Simulation summary

Q: What does HSE06 give for InCuAg<sub>4</sub> (010) (Amm2, no. 38) (5.9-Å-thick slab) (remark: doubtful)?
A: The density of states within about 0.2 eV of the Fermi level is 0.284 states/eV per atom.

Task: estimate the HSE06 result for WNiP<sub>2</sub> (10-10) (P6<sub>3</sub>/mmc, no. 194) (5.7-Å-thick slab).
Answer: density of states within about 0.2 eV of the Fermi level 0.435 states/eV per atom

Task: estimate the BEEF-vdW result for PtTa<sub>5</sub> (110) (C2/m, no. 12) (12.7-Å-thick slab).
Answer: density of states within about 0.2 eV of the Fermi level 0.774 states/eV per atom

Task: estimate the PBEsol result for AgPtLa<sub>2</sub>Mg<sub>4</sub> (110) (Amm2, no. 38) (7.8-Å-thick slab).
Answer: density of states within about 0.2 eV of the Fermi level 0.777 states/eV per atom

Q: What does PBEsol+SOC give for CeSbTe (101) (P4/nmm, no. 129) (7.8-Å-thick slab)?
A: The density of states within about 0.2 eV of the Fermi level is 2.980 states/eV per atom, the largest spin moment on one atom is 0.743 μB and the largest orbital moment on one atom, in size is 0.894 μB.

Q: What does r²SCAN give for a (100) thin film of CuPd<sub>2</sub>Fe (~8 Å thick ({110} of the parent tetragonal lattice), outermost Cu replaced by Ag)?
A: The density of states within about 0.2 eV of the Fermi level is 0.628 states/eV per atom, the spin polarisation near the Fermi level is -58.67 % and the largest spin moment on one atom is 3.540 μB.

Task: estimate the LDA result for Ga<sub>4</sub>NP<sub>2</sub>As (P3m1, no. 156).
Answer: density of states within about 0.2 eV of the Fermi level 0.068 states/eV per atom

Q: What does r²SCAN give for La<sub>2</sub>BaSe<sub>3</sub> (P-3m1, no. 164)?
A: The density of states within about 0.2 eV of the Fermi level is 0.442 states/eV per atom.